formula & symmetry & functional & average volume per atom [A^3/atom] \\
\hline
CuSrO$_4$ & P-1 & r²SCAN+D3(BJ) & 12.8 \\